* MgAgIn in F-43m: PBEsol electronic density of states near the Fermi level (within about 0.2 eV) 0.401 states/eV per atom, mean Fermi speed 10.96 10⁵ m/s, G<sub>Hill</sub> 17.13 GPa, E<sub>VRH</sub> 46.87 GPa, elastic stiffness c11 80.02 GPa, elastic stiffness c12 48.80 GPa
* TiFeCoSi in F-43m, No. 216, +1.5% biaxial strain in the (001) plane: r2SCAN electronic density of states near the Fermi level (within about 0.2 eV) 0.400 states/eV per atom, mean Fermi speed 2.704 10⁵ m/s, spin polarisation in the vicinity of the Fermi level 99.51 %, highest spin magnetic moment among all atomic sites 0.773 μ_B, strain energy per atom 4.726 meV atom⁻¹, average of the two in-plane principal stresses (tension taken as positive) 4.147 GPa
* AuPd in Pmmn, No. 59: PBEsol (remark: doubtful: the average over energy may be far from the value at the Fermi level itself, and can even change the other way) electronic density of states near the Fermi level (within about 0.2 eV) 0.983 states/eV per atom, mean Fermi speed 3.166 10⁵ m/s
* Mg<sub>2</sub>NiCu in Fm-3m, No. 225: LDA electronic density of states near the Fermi level (within about 0.2 eV) 0.400 states/eV per atom, mean Fermi speed 8.182 10⁵ m/s